DFT results

beta-Ga2O3 (C2/m), vacancy of O, in its lowest form at each charge by DD-r2SCAN (remark: not checked against measurements) → relaxation volume in charge state 0 -2.6 Å³, slope of the defect formation energy versus biaxial strain in the (001) plane (tensile positive) for charge state 0 91 meV/%, slope of defect formation energy vs. axial tensile strain, uniaxial stress in the [100] direction, q = 0 -42 meV/%
body-centered cubic Mo, substitutional Rh (Rh_Mo) by DFT-PBEsol (remark: this method missed its lab check) → relaxation volume -1.6 Å³, strain derivative of the formation energy under tensile biaxial strain in the (110) plane 31 meV/%, dE_f/dε (uniaxial stress ∥ [100], tensile ε > 0) 14 meV/%
monoclinic HfO₂, substitutional Zr impurity at the Hf site (Zr_Hf), lowest-energy structure taken separately for each charge by DFT-r2SCAN (remark: not checked against measurements) → trace of the relaxation volume tensor for q = -1, E_F at the VBM 3.9 Å³, V_rel (q = -1, E_F = CBM) 3.0 Å³
hafnium zirconium oxide HfZrO₄ (Pc), vacancy–H defect pair (v_O–Hᵢ), chemically ordered alloy, most stable configuration at every charge state by DFT-HSE06 (remark: not checked against measurements) → trace of the relaxation volume tensor for q = -3, E_F at the VBM 4.0 Å³, V_rel (q = -3, E_F = CBM) -1.2 Å³, biaxial strain coefficient of the formation energy ((001) plane, tensile strain positive) in charge state -3, Fermi energy at the valence-band maximum 27 meV/%, first derivative of the defect formation energy with respect to tensile strain, [100] uniaxial stress, q = -3, Fermi level pinned at the top of the valence band 94 meV/%
quartz (SiO₂) (P3₂21), C–Cu defect pair (C_Si–Cuᵢ), lowest-energy structure taken separately for each charge by DFT-HSE06 (remark: not checked against measurements) → relaxation volume in charge state 0 26.8 Å³
ZB GaAs, As–H defect pair (As_Ga–Hᵢ), lowest-energy structure taken separately for each charge by DFT-HSE06 → trace of the relaxation volume tensor for q = -1, E_F at the VBM 14.1 Å³, V_rel (q = -1, E_F = CBM) -4.8 Å³, biaxial strain coefficient of the formation energy ((001) plane, tensile strain positive) in charge state -1, Fermi energy at the valence-band maximum -73 meV/%, strain sensitivity of the defect formation energy under [110] uniaxial tensile stress, signed minimum over orientations (q = -1, Fermi level at VBM) -40 meV/%, strain coefficient of the formation energy (tension positive) for uniaxial loading along [110] with free lateral relaxation, most positive over orientations, charge -1, Fermi level at E_V -32 meV/%
4H-SiC (P6₃mc), interstitial Si (Siᵢ), lowest-energy structure taken separately for each charge by DFT-HSE06 (remark: not checked against measurements) → trace of the relaxation volume tensor for q = -2, E_F at the VBM 21.2 Å³, V_rel (q = -2, E_F = CBM) 20.4 Å³, biaxial strain coefficient of the formation energy ((001) plane, tensile strain positive) in charge state -2, Fermi energy at the valence-band maximum -531 meV/%, strain sensitivity of the defect formation energy under [100] uniaxial tensile stress, signed minimum over orientations (q = -2, Fermi level at VBM) -314 meV/%, strain coefficient of the formation energy (tension positive) for uniaxial loading along [100] with free lateral relaxation, most positive over orientations, charge -2, Fermi level at E_V -62 meV/%
hcp Ru (P6₃/mmc), Ni–vacancy pair (Ni_Ru–v_Ru), in the most stable geometry along its diffusion pathway by DFT-PBEsol (remark: a rival form or path lies close; this method missed its lab check) → relaxation volume -6.3 Å³